gaseous Co(NH2)(cod)⁻, doublet, anion of: amido(1,5-cyclooctadiene)cobalt
functional: ωB97X-D3(BJ)
Hirshfeld charge on the Co atom: 0.06 e
Hirshfeld charge on the amido ligand: -0.38 e
Hirshfeld charge on the 1,5-cyclooctadiene ligand: -0.68 e
Hirshfeld spin population on the Co atom: 1.49
Hirshfeld spin population on the amido ligand: 0.05
Hirshfeld spin population on the 1,5-cyclooctadiene ligand: -0.55